formula  space group  system  theory  remark  highest optical phonon frequency at Γ [1/cm]
TaCo2  Fd-3m  -  DFT (r2SCAN)  doubtful; without LO-TO splitting  379
CrZn3  I4/mmm, tetragonal  -  PET-OMat-S (machine-learned potential)  without LO-TO splitting  223
FePd2Rh  I-4m2, tetragonal  -  DFT-PBEsol  without LO-TO splitting  232
Ba2LaBiO6  R-3, rhombohedral  -  DFT-PBEsol  without LO-TO splitting  630
ordered Ga0.5Al0.5As0.75Sb0.25  R3m, rhombohedral  -  PET-MAD-S 1.6 (machine-learned potential)  without LO-TO splitting  373
MnAl2HfO6  R3  -  DFT-PBEsol  not the ground state; without LO-TO splitting  691
Ti2MoGa2  P4/mbm, tetragonal  -  PET-OMat-S (machine-learned potential)  without LO-TO splitting  344
CdMnSi  P4/nmm  -  hybrid DFT (HSE06)  not the ground state; without LO-TO splitting  289
WRuCoAl9  R3, rhombohedral  -  PET-OMat-S (machine-learned potential)  without LO-TO splitting  422
Y4AuHg  P4/mmm, tetragonal  -  MACE-MPA-0 (machine-learned potential)  without LO-TO splitting  112
Sr2AgAuBi2  P-4m2, tetragonal  -  hybrid DFT (HSE06)  without LO-TO splitting  133
CsSbTe2  R3m, rhombohedral  -  vdW-DF2  without LO-TO splitting  134
Mg4Sn2S3Te3  P3m1  -  PET-MAD-S 1.6 (machine-learned potential)  without LO-TO splitting  305
Sr2Ni3ZnGa4  P-4m2, tetragonal  -  DFT (r2SCAN)  without LO-TO splitting  215
Lu3RuGa2Zn3  P-62m, hexagonal  -  DFT-PBEsol  without LO-TO splitting  201
TiTa2Fe3  P4/mmm, tetragonal  -  MACE-MPA-0 (machine-learned potential)  without LO-TO splitting  276
Ta2CoIrSi2  P-4m2, tetragonal  -  DFT-PBEsol  without LO-TO splitting  391
Cu4Zn3  Immm, orthorhombic  -  DFT-PBEsol  without LO-TO splitting  230
Cu3Co4Ru  Cm, monoclinic  -  PET-OMat-S (machine-learned potential)  without LO-TO splitting  275
AuHgGa2  Cmcm, orthorhombic  -  PET-OMat-S (machine-learned potential)  without LO-TO splitting  135
CsPuCO5  P6_3/mmc, hexagonal  -  MACE-MPA-0 (machine-learned potential)  without LO-TO splitting  1465
C6H16ClIN2Zn  C2/c  at 1 GPa  rVV10  without LO-TO splitting  3080
TaCo4Au  F-43m, cubic  -  DFT-PBEsol  without LO-TO splitting  393
Ti4MoRh3  P4/mmm, tetragonal  -  PET-OMat-S (machine-learned potential)  without LO-TO splitting  298